Computed values

Q: What does RPBE give for Cl on Se's site next to interstitial H in 2H-WSe2 (P63/mmc) (2H polytype, at the measured lattice, charge -1, Cs symmetry)?
A: The mean distance from H to 2 W neighbours (for the defect's H) is 1.826 Å.

Task: estimate the r2SCAN result for Nb on W's site next to interstitial H in 2H-WS2 (P63/mmc) (2H polytype, at the measured lattice, charge 0, C2v symmetry).
Answer: mean distance from H to 2 W neighbours (for the defect's H) 1.834 Å and net spin moment 0 μB